Calculated properties

compound  symmetry  system  method  remark  result  measured
LiNbO3-type zinc metatitanate  -  -  WC  -  cell volume per atom 10.3 A^3/atom  -
InGa2BAs4  R3m  Zn substituting for In, 1 in 4  PBEsol  -  N(E) within ~0.4 eV of EF 0.109 states/eV per atom  -
Au3 Pt1  R-3m  (11-20) facet, film 4.3 angstroms in thickness  r²SCAN  -  theoretical bandgap 0.00 eV  -
In3 Mg12 Pt1  P4/mmm  -  r2SCAN-L  -  N(E) within ~0.4 eV of EF 0.417 states/eV per atom  -
Au8 Sn1 Zn2  C2/m  (100) facet, film 14.1 angstroms in thickness  PBEsol  -  E_vac − EF 4.77 eV  -
Hf3N4  C2/m  (001) surface, 16.2 Å film  HSEsol  -  EA 3.92 eV  -
Co2 Mg3 Y2  Cmmm  (100) facet, film 3.7 angstroms in thickness  HSE06  doubtful: it includes the strain energy of another functional's geometry  surface energy σ 0.76 J/m2  -
Co1 In5  I4/mcm  (100) facet, film 3.5 angstroms in thickness  HSE06  doubtful  N(E) within ~0.4 eV of EF 0.361 states/eV per atom  -
A15 V3Al  -  Nb substituting for Al (Nb_{Al}), 25% Nb-doped  HSE06  -  N(E) within ~0.4 eV of EF 0.854 states/eV per atom  -
alpha-TeO2  P41212  -  PBEsol  -  formation energy per atom -1.12 eV per atom  formation enthalpy = -77.3 kcal/mol, or -1.12 eV/atom (298 K)
Ca3Ni3Ga8  P-1  Si substituting for Ga (7-fold site), 1 in 16  HISS  -  N(E) within ~0.4 eV of EF 0.236 states/eV per atom  -
Ni3CuO  Pm-3m  -  PBEsol  -  N(E) within ~0.4 eV of EF 1.077 states/eV per atom  -
ZrTa8Nb2  C2/m  (001) surface, 21.4 Å film  r²SCAN  -  E_vac − EF 3.78 eV  -
K2Li4AsSb  Pmm2  Sr substituting for K (site 2 of 2), 1 in 8  r²SCAN  -  total magnetization of the cell 0.926 Bohr magnetons; maximum local spin moment 0.144 Bohr magnetons  -
Cd2 S2 Se3 Zn3  Imm2  (100) facet, film 6.0 angstroms in thickness  LDA  -  EA 4.18 eV  -
Fe2 Pt9 Sc1  P4/mmm  -  PBEsol+DMFT  not the ground state  largest persistent d-electron local moment in the paramagnet 2.921 Bohr magnetons; maximum short-time (τ = 0) d-shell moment 3.054 Bohr magnetons  -